Calculated properties

TiBN (#63) by DFT (r2SCAN) => net magnetic moment μ 0.0 Bohr magnetons per atom
FeMoO4Br (Cm) by r2SCAN+U+rVV10 => net magnetic moment μ 0.0 Bohr magnetons per atom
Na2Cr2CP2 (#139) by r2SCAN+rVV10 (remark: the magnetic order is undecided) => net magnetic moment μ 0.6 Bohr magnetons per atom
Ra2CdH6 (#225) by DFT (r2SCAN) => net magnetic moment μ 0.0 Bohr magnetons per atom
Cs2Mg2Te3 (C2/m) by HSEsol => net magnetic moment μ 0.0 Bohr magnetons per atom
CaV2SiO6 (#9) by r2SCAN+U => net magnetic moment μ 0.4 Bohr magnetons per atom
Na4Cu2Hg5S8 (#12) by DFT (r2SCAN) => net magnetic moment μ 0.0 Bohr magnetons per atom
Pb3O2(SO4) (#63) by r2SCAN+rVV10 => net magnetic moment μ 0.0 Bohr magnetons per atom
Ca2MnGe2 (#141) by DFT (r2SCAN) => net magnetic moment μ 0.0 Bohr magnetons per atom
MgAl2SnAs4 (#82) by r2SCAN+rVV10 => net magnetic moment μ 0.0 Bohr magnetons per atom
tr3-CaSi2 by r2SCAN+rVV10 => net magnetic moment μ 0.0 Bohr magnetons per atom
CsGaSe2 (#15) by DFT (r2SCAN) => net magnetic moment μ 0.0 Bohr magnetons per atom